Calculated properties

The ligand transfer F* + AlCl(CH3)2 → CH3* + AlFCl(CH3), which hands CH3 to a top Sn atom (originally bonded to 6 F) on SnF4(001) (1.65 nm² cell) was studied in r2SCAN+rVV10, where its bond distance of the new C–Sn bond in the final state equals 2.10 angstrom.